{"compound": "reduced-density amorphous InGaZnO4 (ρ = 5.53 g cm⁻³)", "system": "Zn atom (bonded to 4 O; to 5 O without the defect; 3.41 Å from the defect) at interstitial H (charge -1; as a hydroxyl; nearest metals Zn at 2.4 Å, Ga at 2.4 Å, Ga at 2.5 Å, Ga at 2.6 Å and In at 2.7 Å)", "method": "LAK on r2SCAN geometries", "remark": "such values missed their lab check; a learned potential made the glass; metals trap two of the electrons, and in HSE06 such forms are almost never as stable as charge +1; includes a lasting rearrangement of the glass", "electric quadrupole interaction constant C_Q(⁶⁷Zn) [MHz]": -18.8}